First-principles data

Formula  Space group  Case  Functional  Nearest-neighbor distance of Cu in bulk, q = +1 [angstrom]  q_Löwdin(Cu), bulk, defect charge +1 [e]
gallium(III) antimonide (GaSb)  F-43m, cubic  copper interstitial at the Ga-core 30-degree Shockley partial, Burgers vector 1/6⟨112⟩, line along ⟨110⟩, glide plane (111), core structure: glide set, with its core atoms paired along the line, one defect per 17.3 Å of line  r2SCAN  2.59  0.77